First-principles data

* InGa3AsPSb2 [#24]: r²SCAN (remark: doubtful: the gap is so narrow that the bands may be inverted) conduction-band effective mass 0.03 mₑ
* SrNiSi2 [#160]: r²SCAN calculated electronic band gap 0.00 eV
* SrH4O2Cl2 [#15], Cl-site Br, 1 out of 8: rVV10 substitution energy E_sub 0.47 eV
* MgYScAl [#216], Y-site Ca, 1 out of 8: SCAN D(E) averaged from about 0.4 eV below to about 0.4 eV above EF 0.612 states/eV per atom
* Ti4SnPN2(11-20) surface [#187], 7.8 Å slab: vdW-DF3-opt2 work function Φ 3.95 eV
* CoPtSe4 [#10], nanosheet, number of layers: 3: rVV10 cleavage energy 0.81 J m⁻²
* Ti2TaSn [#131]: OFR2 D(E) averaged from about 0.4 eV below to about 0.4 eV above EF 1.377 states/eV per atom
* VRh [Cmmm], (100) surface, 11.5 Å film: HISS D(E) averaged from about 0.2 eV below to about 0.2 eV above EF 0.512 states/eV per atom